First-principles data

trigonal Nd1 Sb4 Sn4 [P-3m1, No. 164] was studied in r2SCAN+rVV10, where its atomic volume equals 30.3 Å³/atom. Within r²SCAN, trigonal Cu3 S3 Sc1 [P-31m, No. 162] is found to have an atomic volume of 16.2 Å³/atom.